First-principles data

Formula & System & Theory & Remark & Classical electron trapping barrier from configuration-coordinate potential energy curves, defect charge -1 before capture [eV] & ΔE$_b$ for e⁻ capture (Marcus), initial charge state -1 [eV] \\
\hline
ferroelectric orthorhombic hafnium dioxide & substitutional Ti impurity at the Hf site (Ti$_\text{Hf}$), net spin moment: 1 μB for charge -1, 2 μB for charge -2 & DD-r2SCAN & such barriers missed their lab check, and real ones can be far lower & 0.05 & 0.04 \\